- intermetallic Sc₄HfCd₅ in No. 123: TM average DOS within approximately ±0.2 eV of the Fermi level 0.969 states/eV per atom
- lithium samarium sulfide LiSmS₂ in No. 166: v2-sregTM calculated band gap 0.00 eV
- plutonium oxide PuO in No. 166, ε = +2.4% along [1-100], all other strain components zero: DFT (PBEsol) (remark: doubtful) average DOS within approximately ±0.4 eV of the Fermi level 1.753 states/eV per atom, E_strain 7.418 meV per atom
- L21 ZrCo₂Ga, +1% biaxial strain parallel to (001): rMS-RPBEl net magnetization 0.25 μB per atom
- Mg₃Hg₅S₇Se in No. 156, using the Cd₃Hg₅S₇Se cell parameters: B3LYP calculated minimum vertical band gap 0.781 eV
- Zn₂GeSnAs₄ in No. 121: HSE06 hybrid DFT calculated band gap 0.42 eV
- YCu₂BiO₂Se₂ in No. 35, at a pressure of 10 GPa: HSE06 hybrid DFT calculated minimum vertical band gap 2.489 eV
- TiNb4Mo in F-43m, on the lattice of TiV4Mo: DFT (PBEsol) average DOS within approximately ±0.2 eV of the Fermi level 0.714 states/eV per atom, G_VRH 75.23 GPa, aggregate Young's modulus Y (VRH) 212.1 GPa, single-crystal elastic constant C11 486.9 GPa, single-crystal elastic constant C12 342.9 GPa, single-crystal elastic constant C44 77.46 GPa
- Mo2GaC MAX phase in P63/mmc, +1.5% uniaxial strain along [11-20]: r2SCAN meta-GGA cell volume per atom 13.4 A^3/atom
- CO2 in Pa-3: rVV10 m_e* 0.71 m₀
- SnGe₃C₆ in No. 160: HISS calculated band gap 0.00 eV
- NiGaF5 in Immm, on the lattice of ZnGaF5: HLE17 largest local magnetic moment (spin contribution) 1.767 μ_B
- intermetallic Fe₅Pb in No. 123: AM05 net magnetization 2.17 μB per atom
- iron gallium carbide Fe₂GaC in No. 187: DFT (PBEsol) formation energy -0.13 eV per atom
- Ti₃Co₃NiPtAl₂ in No. 8, under uniaxial strain of -3.6% in the [010] direction: DFT (PBEsol) average DOS within approximately ±0.2 eV of the Fermi level 0.799 states/eV per atom, spin polarization near the Fermi level 4.26 %, largest local magnetic moment (spin contribution) 0.688 μ_B, E_strain 10.06 meV per atom, tension-positive uniaxial stress -6.003 GPa
- Mg₃Zn₃Se₄Te₂ in No. 156: PET-OMAD-S+D3(BJ) (machine-learned potential) formation energy -0.73 eV per atom